Simulation summary

* α-cristobalite SiO2(101) with 4.9 NH2 per nm², etch step (*O)2SiF2 + HF(g) → (*O)SiF3 + *OH (HF breaking the Si-O back bond; once the site has reacted with 1 HF), 1.63 nm² cell: HSE06-D3(BJ)//r²SCAN+rVV10 with a ωB97M-V cluster correction (remark: r2SCAN+rVV10 missed its lab check on barriers; the surface is metastable, as it has a lower form) Ea (from the adsorbed state) 1.41 eV, transition-state energy relative to the separated reactants 0.81 eV, reverse barrier height 0.92 eV